Calculations on S on Ge's site next to a vacancy of Ge in diamond-cubic Ge (Fd-3m) (net spin 0 μB at charge 0 and 1 μB at charge -1) with HSE06 (remark: the spin is unsure; depends on the cell's size) yield an acceptor ionization energy (0/-1) of 0.27 eV and a trap depth E_c − E_t (0/-1) of 0.52 eV.